[PBEsol ΔSCF on r2SCAN+rVV10 geometries] β-Si3N4(10-10) (4.5 NH2/nm², 4.5 NH/nm²), N atom (in C6H18HfN3; bonded to 2 C and Hf; one of 3 alike) of the adsorbed product of the step N-H* + Hf(NMe2)4 → N-Hf(NMe2)3* + HNMe2, at a coverage of 0.76/nm² (remark: its lab check passed, but had no case like this; the product may have lower forms): core-level N 1s binding energy (from the vacuum level of the adsorbate-free surface, calibrated to one measured line) = 401.69 eV, core-level N 1s binding-energy shift (relative to the substrate's own line) = 0.22 eV